First-principles data

ordered Cs1.5Rb0.5PdTeSe (P1, No. 1) was studied in LDA (remark: doubtful: it includes the strain energy of another functional's geometry), where its energy relative to the composition-weighted average of Cs3RbPd2Te4 and Cs3RbPd2Se4 in their C2 forms equals 13.47 meV/atom.
CaCsRbH4 (I4mm, No. 107) was studied in GW (G0W0 from HSE06), where its calculated Eg equals 6.0 eV.
Within HSE06, In2S (R-3m) is found to have a volume per atom of 26 Å³/atom.
Within PBEsol, Ga2Mo3ZrC2 (P3m1, No. 156) is found to have an intrinsic resistivity at 300 K of 40 uOhm cm.
Within WC, CuNi (Pm-3m, No. 221) is found to have a DOS within ~0.2 eV of EF of 1.943 states/eV per atom, an average vF of 1.710 10⁵ m/s and a largest single-site spin moment (m_max) of 0.002 Bohr magnetons.
Within HSE06, Zn3Hg2Be2Te7 (R3m, No. 160) (remark: without LO-TO splitting) is found to have a maximum zone-center phonon frequency (no LO-TO splitting) of 478 1/cm.
RbZn2BO3Br2 (R32) was studied in PBEsol (remark: doubtful: two programs disagree under PBEsol), where its Δn (ne − no) equals 0.037.
Within HSE06, Zn2AuTa (Fm-3m, No. 225) is found to have a volume per atom of 16 Å³/atom.
MgMn6Se5Te2 (R3m) was studied in r2SCAN (remark: not the ground state), where its mass density equals 4.290 g/cc, its average nearest-neighbour interatomic distance equals 2.601 Å, its a equals 4.285 Å, its c-axis lattice parameter equals 73.33 Å and its mean distance d_avg of the 4 nearest atoms from the Mn site equals 2.615 Å.
SnGeS3 (R-3, No. 148) was studied in LDA, where its modulus of rigidity (Hill average) equals 18.96 GPa, its Hill Young's modulus EH equals 50.00 GPa, its C11 equals 94.56 GPa, its C12 equals 62.44 GPa, its C13 equals 31.70 GPa and its C33 equals 39.50 GPa.
Cd3SnSTe3 (Pm, No. 6) was studied in r2SCAN, where its bulk modulus equals 34 GPa.
Li2AuAs (Cmcm) was studied in PET-MAD-S 1.6 (machine-learned potential), where its formation energy equals -0.6 eV per atom.